r2SCAN+rVV10 predicts that C11H14Cl3NO6 in P21 has a mean Bader atomic volume of carbon of 6.7 Å³, a mean Bader atomic volume of hydrogen of 6.1 Å³, a mean Bader atomic volume of oxygen of 14.1 Å³, a mean Bader atomic volume of nitrogen of 16.7 Å³ and a mean Bader atomic volume of chlorine of 28.8 Å³.